Simulation summary

Task: estimate the DFT-r2SCAN result for an O atom (bonded to 1 In, 1 Ga and 2 Zn; 3.20 Å from the defect) at an O vacancy (charge 0; the missing O was bonded to 2 In, 1 Ga and 1 Zn; nearest metals Ga at 1.4 Å, In at 2.0 Å, Zn at 2.5 Å, In at 2.7 Å and Zn at 3.2 Å) in amorphous InGaZnO4 (remark: such values missed their lab check; a learned potential made the glass).
Answer: ¹⁷O quadrupole coupling constant (C_Q) -3.42 MHz and ηQ 0.70